Computed values

| compound | space group | case | theory | remark | result |
|---|---|---|---|---|---|
| wurtzite ZnO | #186 | In_Zn-V_Zn complex, most stable geometry for each charge state | HSEsol | not checked against measurements | lowest principal elastic dipole moment at charge 0 (positive sign: defect expands the lattice) 2.2 eV; median of the three elastic dipole tensor eigenvalues for the defect with charge 0 (positive when the crystal tends to expand) 7.8 eV; highest principal component of the elastic dipole tensor, P_max (charge state 0, positive for expansion of the host) 8.6 eV |
| Sr-substituted polar orthorhombic ZrO₂ with Sr on 6.25% of cation sites and 3.12% of the O sites vacant to compensate it | - | (111) film biaxially strained by -2%, one Zr₃₀Sr₂O₆₂ SQS, P reversal in 32 f.u., lowest path found, path unconstrained | r2SCAN+rVV10 | - | VTS per cation 33.99 Å3; calculated energy band gap (at the transition state) 3.94 eV |
| otherwise H-covered 3C-SiC(001)-2×1 | - | reaction H(g) + Cl* → HCl(g) (abstraction by a radical) at a surface Si atom, a neighbouring Si bears H, 1.52 nm² cell | r2SCAN+rVV10 | - | d(H–Cl) at the TS (bond formed) 1.58 Å; TS bond length of the Si–Cl bond that is cleaved 2.31 Å; minimum possible magnitude of the imaginary frequency at the saddle point 505 1/cm |
| HF adsorbed on Si-terminated Mo3Si(110) precovered with 8.9 F per nm² | - | 1.35 nm² cell | rev-vdW-DF2 | this method missed its lab check on clean surfaces; the surface itself rearranges | Ead (negative = bound) -0.88 eV |
| the transition state in the aqueous cleavage of the Hf-O bond of Hf(OH)3-OHf(OH)3 (a cluster model of HfO2) by OH⁻ | - | 6 further explicit waters, etchant at 1 mol/L, hydrolysis; at this point: Hf-O breaks | B3LYP-D4/C-PCM | - | length of the Hf–O bond to the leaving group 2.990 Å; imag. freq. (abs. value) 74 1/cm |
| Hf | #194 | vacancy-mediated migration of Pd, substitutional on the Hf site, paired with V_Hf | PBEsol on r2SCAN geometries | the same calculation in r2SCAN missed its lab check on differences between solutes | activation energy for diffusion including vacancy formation, thermal equilibrium vacancies 3.06 eV; extrinsic diffusion activation energy (fixed vacancy concentration) 0.71 eV |
| OH-terminated α-Al₂O₃(0001) with a bridging-OH coverage of 15.3 per nm² | - | reaction O-H* + Fe(iPr-amd)2 → O-Fe(iPr-amd)* + HiPr-amd (first ligand exchange; iPr-amd = N,N'-diisopropylacetamidinato), cell cross-section 1.37 nm² parallel to the surface | RPBE//r2SCAN+rVV10 | r2SCAN+rVV10 missed its lab check on barriers; crowded by its periodic images | energy barrier measured from the adsorbed state 0.54 eV; transition-state energy relative to the separated reactants 2.65 eV; reverse barrier from the adsorbed products 0.56 eV |
| an adlayer of RhCp on Rh(100) | - | 1.82 nm² cell | r2SCAN+rVV10//rev-vdW-DF2 | not checked against measurements; lies above a mixture of thinner and denser layers in rev-vdW-DF2 | integral formation energy per adsorbate at 2.2 nm⁻², Rh(s)/CH₄(g)/H₂(g) references 4.98 eV |
| α-quartz SiO₂ | - | Sn_Si-Hᵢ complex, μ_tot(q = +1) = 0 μB, μ_tot(q = 0) = 1 μB | r2SCAN | such values missed their lab check | lattice relaxation energy in charge state +1, starting from the relaxed structure of charge state 0 1.95 eV; Huang–Rhys factor on the q = +1 potential energy surface, starting from the q = 0 structure 85; effective mode energy in charge state +1, one-dimensional +1/0 configuration coordinate 20 meV; lattice relaxation energy in charge state 0, starting from the relaxed structure of charge state +1 1.81 eV; Huang–Rhys factor on the q = 0 potential energy surface, starting from the q = +1 structure 65; effective mode energy in charge state 0, one-dimensional +1/0 configuration coordinate 24 meV |
| MgAl₂O₄ | #227 | spinel, uniaxial-stress tension along [110] | r2SCAN | not checked against measurements; in r2SCAN an instability sets in before the peak | engineering tensile strain at peak stress 32.5 % |
| amorphous-phase GeSe | - | reaction Ge-Ge + HF → Ge-F + H-Ge of one molecule with one Ge-Ge bond, for one 2.55 Å bond taken as typical, between an attacked Ge with 2 Se and 2 Ge nearest neighbours and a leaving Ge with 3 Se and 1 Ge at 105°, 115° and 132° to the bond | rev-vdW-DF2 on r2SCAN+rVV10 geometries | the same calculation in r2SCAN+rVV10 missed its lab check on reaction energies; a learned potential made the glass | net reaction energy E_rxn (reference: molecule in vacuum and empty glass matrix, negative values favorable) 0.16 eV |
| amorphous In-Zn oxide (In:Zn = 1:5) | - | 10 O atoms (those within 4 Å of the defect) at an O vacancy (charge 0; the missing O was bonded to 4 Zn; nearest metals Zn at 1.6 Å, Zn at 1.7 Å, Zn at 1.8 Å, Zn at 2.5 Å and In at 3.0 Å) | r2SCAN | not checked against measurements; a learned potential made the glass; it may ionize in a larger cell | average initial-state O 1s BE shift vs. the same atoms in the defect-free cell 0.06 eV |
| oxidative addition reaction Pt(CH₃)₂(CO)₂ + HI → PtH(CH₃)₂I(CO)₂ in the gas phase | - | - | transition-state theory with Eckart tunneling on r2SCAN-D4//ωB97X-D3(BJ) | the same calculation in ωB97M-V missed its lab check on rates; may be far slower at low pressure | log₁₀ of the rate coefficient in cm³ molecule⁻¹ s⁻¹ at 100 °C in the high-pressure limit -22.7; log₁₀ of the rate coefficient in cm³ molecule⁻¹ s⁻¹ at 200 °C in the high-pressure limit -20.8; log₁₀ of the rate coefficient in cm³ molecule⁻¹ s⁻¹ at 300 °C in the high-pressure limit -19.5; log₁₀ of the rate coefficient in cm³ molecule⁻¹ s⁻¹ at 400 °C in the high-pressure limit -18.5 |
| WC | P-6m2 | V migration by the vacancy mechanism, on W's site, paired with a vacancy of W, rich limits set by the pure elements or spontaneous vacancies, ignoring other compounds | r2SCAN | this method missed its lab check; diffusion in real samples may be far faster | activation energy for diffusion including vacancy formation in the tungsten-rich limit 10.01 eV; activation energy for diffusion including vacancy formation in the carbon-rich limit 9.55 eV |
| OH-terminated monoclinic ZrO₂(1̄11) (4.5 bridging OH nm⁻²) | - | band of the O-H stretch of OH bonded to Hf and two Zr (one mode per cell) at the reacting site after the step O-H* + O-HfCl3* → (O)2HfCl2* + HCl (earlier: HfCl4 binds at O-H and loses Cl as HCl), cell covering 1.3 square nanometres | PBEsol | not checked against measurements; the product may have lower forms; rough, from few k-points | absolute IR intensity A per cell (E ∥ surface, both directions summed) 18 km/mol |
| CuAl₂ | #140 | vacancy-mediated migration of Bi, substitutional on the Al site, paired with V_Al | optB86b-vdW on r2SCAN geometries | not checked against measurements | solute–vacancy binding energy (positive = attractive) 0.67 eV |
| rhombohedral Bi2Se3 | R-3m | interstitial P | r2SCAN+rVV10 with HSE06 band edges | a lower state may be missing; spin-orbit coupling matters here, and is left out; a charge may not be stable; an unsure finite-size correction; this method missed its lab check | transition level ε(5+/3+) measured from the VBM 0.12 eV; transition level ε(5+/3+) measured down from the CBM 0.68 eV |
| Pt | #225 | kink on the close-packed B-type step (triangular microfacet) on the (111) surface, 10-fold coordinated Pt site (neighbors within 3.32 Å) on vicinal (9 11 5) with 8.0 Å wide terraces and a kink–kink distance of 6.9 Å, no reconstruction | PBEsol | - | displacement Δz from the ideal bulk site along the outward normal of the vicinal surface 0.17 Å; mean signed deviation of bond lengths from their bulk values 0.4 %; centre of the occupied d band (εd − EF) -2.91 eV |
| amorphous-phase GeS₂ | - | reaction Ge-S + NH3 → Ge-NH2 + H-S of one molecule with one Ge-S bond, representative scissile bond of 2.23 Å, attacked Ge center 4-fold coordinated by S, departing S 2-fold by Ge with a bond angle of 109° | PBE0-D3(BJ) on r2SCAN+rVV10 geometries | not checked against measurements; a learned potential made the glass | energy of the unreacted molecule adjacent to the bond vs. the isolated molecule and guest-free glass 0.11 eV |
| S-modified Mo(100) (10.1 S nm⁻² added to the bare surface) | - | recoil ejection of Mo from the surface, kick along the outward normal to Mo, 9 Mo-Mo and 4 Mo-S bonds to the surface, 1.56 Å below the highest atom, 0.79 nm² cell at 0 K, one trajectory at 11.1 eV recoil | r2SCAN molecular dynamics | - | instantaneous restoring force experienced by Mo at time 107.43 fs 1.40 eV/Å; instantaneous restoring force experienced by Mo at time 132.28 fs 0.98 eV/Å; instantaneous restoring force experienced by Mo at time 157.76 fs 0.65 eV/Å; instantaneous restoring force experienced by Mo at time 187.49 fs 0.64 eV/Å; instantaneous restoring force experienced by Mo at time 221.46 fs 0.30 eV/Å |
| Ta | #229 | Cr_Ta at a ⟨100⟩-type edge dislocation, b = ⟨100⟩, line direction ⟨011⟩, slip plane (011), defect spacing of 9.3 Å along the line | PBEsol | - | distance between Cr and its closest neighboring atom in the bulk 2.75 Å; Löwdin charge of Cr in the bulk 0.34 e |
| bare RuAl(110) | - | ordered monolayer of the sulfonic acid C18H38O3S (R-SO3H → RSO3* + ½ H2, R = octadecyl), 3.99 molecules per nm², 1 per cell | rev-vdW-DF2 | this kind of calculation missed its lab check; r2SCAN+rVV10's magnetism here may be an artefact; such tilts were far too large | polar angle of the tail axis measured from the substrate normal 46 ° |
| clean W(110) | - | surface W atom (bonded to 10 W, and to Si of the adsorbate; level with the adsorbate-free surface's top heavy atom; W-W 2.65 to 3.28 Å, W-adsorbate Si 2.42 Å) beside reacted SiI4 (split into Si (on W) and 4 × I (on W)), areal coverage of 0.88 per square nanometer | RPBE ΔSCF on r2SCAN+rVV10 geometries | its lab check passed, but had no case like this; other products may be lower | W 4f7/2 binding energy (referenced to the Fermi level, calibrated to one measured line) 31.01 eV; EB(W 4f7/2) − EB(substrate W 4f7/2) -0.38 eV |
| Ti₂CN | #141 | vacancy-mediated migration of Ca, ordered-alloy cell, substitutional defect at Ti as a complex with a Ti monovacancy | optB86b-vdW on r2SCAN geometries | the same calculation in r2SCAN missed its lab check; diffusion in real samples may be far faster | Ea for diffusion, equilibrium cv, vs. bulk Ti 10.17 eV |
| C | #227 | Na interstitial at the (111) ISF, in the q = +1 charge state | HSE06 on r2SCAN geometries (VASP) | not checked against measurements | segregation energy at the lowest-energy site in the fault (negative = bound) -3.124 eV |
| gaseous BCl3(NCMe) | - | name: (acetonitrile)trichloroboron | G0W0@ωB97X-D3(BJ)//ωB97X-D3(BJ) | not checked against measurements | binding energy of occupied level 10 counted down from the HOMO, degenerate levels counted once 20.5 eV; binding energy of occupied level 11 counted down from the HOMO, degenerate levels counted once 24.1 eV; binding energy of occupied level 12 counted down from the HOMO, degenerate levels counted once 25.8 eV; binding energy of occupied level 13 counted down from the HOMO, degenerate levels counted once 26.6 eV; binding energy of occupied level 14 counted down from the HOMO, degenerate levels counted once 31.6 eV |
| MgO | #225 | Pd_Mg center, charge -1, spin 1/2, about D4h symmetry, nucleus: O with 5 Mg at 1.99 to 2.12 Å and 1 Pd at 2.24 Å, 2.24 Å from the atom with the most spin, mean of 4 alike | DD-PBE0 on HSE06 geometries | - | a_iso(¹⁷O) -46.3 MHz; electron–nuclear dipolar coupling constant T for ¹⁷O (A∥ = A_iso + 2T) -9.62 MHz; electric quadrupole interaction constant eQV_zz/h of O-17 -1.13 MHz; atomic spin population (Voronoi partitioning) 0.053 electrons |
| amorphous mixed oxide of indium, gallium and zinc in the atomic proportions 4:1:1 | - | O atom (bonded to 2 In and 1 Ga at 1.86 to 2.12 Å), pristine, quenched model 7 | r2SCAN | such values missed their lab check; a learned potential made the glass | C_Q(¹⁷O) 4.10 MHz; asymmetry parameter η of the electric field gradient tensor 0.59 |
| reaction Ni(CH2CHCH2)(Cp)* → Ni(Cp)* + CH2CHCH2* on Si-terminated NiSi2(111) precovered with 15.6 Ni per nm² | - | 1.15 nm² of surface per periodic cell | rev-vdW-DF2 | this method missed its lab check on clean surfaces' barriers; DFT didn't follow the whole path; it binds differently on the clean surface | ΔETS relative to the clean surface (gas-phase reference for both) -0.34 eV |
| previously adsorbate-free (110) face of rutile-structure GeO₂ in which 2 fluorine atoms take the place of each of 3.7 oxygen atoms per nm² | - | reaction O(surface) + 2 HF(g) → 2 F(surface) + H2O(g), simulation cell with a 1.07 nm² cross-section parallel to the surface | HSE06//r2SCAN+rVV10 | not checked against measurements; sensitive to the slab's thickness | average reaction energy from zero to this coverage -1.15 eV; mean ΔE_rxn from 2.8 nm⁻² up to this coverage -0.70 eV |
| freestanding (001)-oriented Hf₀.₅Zr₀.₅O₂ thin film 6 cation layers thick, cut from the ferroelectric orthorhombic Pca2_1 phase | - | P ∥ c, alternating Hf/Zr planes, 1×2 cell, 1 adsorbed F⁻ (+ face) and 1 O → F (− face) per 53 Å² | HSE06 on r2SCAN+rVV10 geometries | not checked against measurements; the k-mesh can miss a band edge | Eea relative to the bulk conduction-band edge (negatively polarised face) 2.85 eV |
| an NbOI2-type monolayer of NbOFCl (F above, Cl below) | - | relaxed from a polar start | r2SCAN | not checked against measurements; another form is lower than the polar one | mean effective charge of a metal cation over its polar off-centre shift 9.8 e |